crystal	symmetry	theory	remark	energy of mixing from SiC and SiGe in the F-43m structure [meV/atom]
Si4Ge3C	P-43m	HSE06	doubtful: it includes the strain energy of another functional's geometry	292.0